Calculated properties

r²SCAN predicts that Gd<sub>4</sub>NS<sub>3</sub>Cl<sub>3</sub> [P6<sub>3</sub>mc, No. 186] has a mean Bader basin volume (Gd) of 16.4 Å³, a mean Bader basin volume (N) of 13.9 Å³, a mean Bader basin volume (S) of 26.2 Å³ and a mean Bader basin volume (Cl) of 28.0 Å³.
r2SCAN+rVV10 gives NaLiCaBr<sub>4</sub> [Imma, No. 74] a mean Bader basin volume (Na) of 9.2 Å³, a mean Bader basin volume (Li) of 4.1 Å³, a mean Bader basin volume (Ca) of 13.6 Å³ and a mean Bader basin volume (Br) of 42.7 Å³.